Calculations on an O atom (bonded to 2 Ga and 1 Zn; 3.90 Å from the defect) at interstitial H (charge -1; as a hydroxyl; nearest metals Ga at 2.5 Å, Zn at 2.6 Å, Ga at 2.7 Å, Zn at 2.8 Å and Ga at 3.0 Å) in a-GaZnO (Ga:Zn = 5:1) with r2SCAN (remark: not checked against measurements; a learned potential made the glass; metals trap two of the electrons; without the cell's charged background, about 0.2 eV higher per unit of positive charge; with the core hole its sign may differ) yield a ΔE_B(O 1s, initial state) with respect to the pristine-film O average of 0.08 eV and a change in the atom's initial-state O 1s binding energy on introducing the defect of -0.01 eV.

With r2SCAN, we obtain for an O atom (bonded to 2 In and 1 Ga; 2.79 Å from the defect) at an O vacancy holding two H (charge +2; as one H on metal and a hydroxyl; the missing O was bonded to 1 In, 1 Ga and 1 Zn; nearest metals Zn at 1.9 Å, Ga at 1.9 Å, In at 2.3 Å, Ga at 3.3 Å and In at 3.7 Å) in amorphous InGaZnO_x (In/Ga/Zn molar ratio 3/2/1) (remark: not checked against measurements; a learned potential made the glass; without the cell's charged background, about 0.2 eV higher per unit of positive charge; with the core hole its sign may differ) a ΔE_B(O 1s, initial state) with respect to the pristine-film O average of 0.05 eV and a change in the atom's initial-state O 1s binding energy on introducing the defect of 0.08 eV.

With r2SCAN, we obtain for an O atom (neighbours Ga at 1.88 Å (which has 3 O), Ga at 1.92 Å (5 O), Ga at 1.93 Å (5 O); 2.91 Å from the defect) at an O vacancy with one H 2.8 Å away (charge -1; as H on metal; the missing O was bonded to 3 Ga; the metals nearest to the vacant site are Ga at 1.5 Å, Ga at 1.7 Å, Ga at 2.2 Å, Ga at 3.2 Å and Ga at 3.3 Å) in a-InGaO (In:Ga = 1:5) (remark: not checked against measurements; a learned potential made the glass; metals trap two of the electrons, and in HSE06 such forms are almost never as stable as charge +1; without the cell's charged background, about 0.2 eV higher per unit of positive charge; with the core hole its sign may differ) a ΔE_B(O 1s, initial state) with respect to the pristine-film O average of -0.54 eV and a change in the atom's initial-state O 1s binding energy on introducing the defect of -0.81 eV.

Calculations on an O atom (bonded to 2 In and 2 Ga; 3.10 Å from the defect) at an O vacancy (charge 0; the missing O was bonded to 1 In, 2 Ga and 1 Zn; nearest metals Ga at 1.5 Å, Zn at 1.8 Å, In at 2.3 Å, Ga at 2.8 Å and Zn at 3.1 Å) in amorphous InGaZnO_x (In/Ga/Zn molar ratio 1/4/1) with r2SCAN (remark: not checked against measurements; a learned potential made the glass; with the core hole its sign may differ) yield a ΔE_B(O 1s, initial state) with respect to the pristine-film O average of -0.12 eV and a change in the atom's initial-state O 1s binding energy on introducing the defect of 0.04 eV.

Calculations on an O atom (bonded to 2 Ga and 2 Zn; 3.09 Å from the defect) at interstitial H (charge +1; as a hydroxyl; nearest metals In at 2.5 Å, In at 2.6 Å, In at 2.8 Å, In at 2.9 Å and Ga at 3.1 Å) in amorphous InGaZnO_x (In/Ga/Zn molar ratio 2/3/1) with r2SCAN (remark: not checked against measurements; a learned potential made the glass; without the cell's charged background, about 0.2 eV higher per unit of positive charge; with the core hole its sign may differ) yield a ΔE_B(O 1s, initial state) with respect to the pristine-film O average of 0.62 eV and a change in the atom's initial-state O 1s binding energy on introducing the defect of -0.02 eV.

With r2SCAN, we obtain for an O atom (bonded to 3 Ga; 2.88 Å from the defect) at an O vacancy holding two H (charge +2; as one H on metal and a hydroxyl; the missing O was bonded to 2 Ga and 1 Zn; nearest metals Ga at 1.8 Å, Zn at 2.2 Å, Ga at 2.9 Å, Zn at 3.1 Å and Ga at 3.2 Å) in amorphous Ga-Zn oxide (Ga:Zn = 1:1) (remark: not checked against measurements; a learned potential made the glass; without the cell's charged background, about 0.2 eV higher per unit of positive charge; with the core hole its sign may differ) a ΔE_B(O 1s, initial state) with respect to the pristine-film O average of 0.67 eV and a change in the atom's initial-state O 1s binding energy on introducing the defect of 0.17 eV.

Calculations on an O atom (bonded to 2 In and 1 Zn; 3.11 Å from the defect) at an O vacancy holding one H (charge -1; as H on metal; the missing O was bonded to 2 In and 1 Ga; nearest metals In at 2.0 Å, Ga at 2.2 Å, In at 2.3 Å, In at 3.4 Å and Ga at 3.6 Å) in amorphous InGaZnO_x (In/Ga/Zn molar ratio 3/1/1) with r2SCAN (remark: not checked against measurements; a learned potential made the glass; metals trap two of the electrons, and in HSE06 such forms are almost never as stable as charge +1; without the cell's charged background, about 0.2 eV higher per unit of positive charge; with the core hole its sign may differ) yield a ΔE_B(O 1s, initial state) with respect to the pristine-film O average of -0.57 eV and a change in the atom's initial-state O 1s binding energy on introducing the defect of -0.23 eV.

With r2SCAN, we obtain for an O atom (bonded to 2 In and 1 Ga; 3.50 Å from the defect) at an O vacancy holding two H (charge 0; as two H on metals; the missing O was bonded to 3 Ga; nearest metals Ga at 1.9 Å, Ga at 2.3 Å, Ga at 2.4 Å, Ga at 2.9 Å and Ga at 3.0 Å) in a-InGaO (In:Ga = 1:2) (remark: not checked against measurements; a learned potential made the glass; with the core hole its sign may differ) a ΔE_B(O 1s, initial state) with respect to the pristine-film O average of -0.21 eV and a change in the atom's initial-state O 1s binding energy on introducing the defect of 0.26 eV.

Calculations on an O atom (bonded to 2 In and 2 Zn; 2.70 Å from the defect) (the higher in shift of 2 such) at an O vacancy with one H 4.6 Å away (charge -1; as H on metal; the missing O was bonded to 3 In and 1 Zn; the metals nearest to the vacant site are In at 1.7 Å, In at 2.3 Å, In at 2.5 Å, In at 2.5 Å and Zn at 3.5 Å) in a-InZnO (In:Zn = 1:1) with r2SCAN (remark: not checked against measurements; a learned potential made the glass; it may ionize in a larger cell; metals trap two of the electrons, and in HSE06 such forms are almost never as stable as charge +1; without the cell's charged background, about 0.2 eV higher per unit of positive charge; with the core hole its sign may differ) yield a ΔE_B(O 1s, initial state) with respect to the pristine-film O average of 0.02 eV and a change in the atom's initial-state O 1s binding energy on introducing the defect of -0.08 eV.

Calculations on an O atom (bonded to 2 Ga and 1 Zn; 3.44 Å from the defect) at interstitial H (charge -1; as a hydroxyl; nearest metals Ga at 2.4 Å, Zn at 2.5 Å, Zn at 2.6 Å, Zn at 2.6 Å and Ga at 2.7 Å) in a-GaZnO (Ga:Zn = 2:1) with r2SCAN (remark: not checked against measurements; a learned potential made the glass; metals trap two of the electrons; includes a lasting rearrangement of the glass; without the cell's charged background, about 0.2 eV higher per unit of positive charge; with the core hole its sign may differ) yield a ΔE_B(O 1s, initial state) with respect to the pristine-film O average of 0.04 eV and a change in the atom's initial-state O 1s binding energy on introducing the defect of 0.25 eV.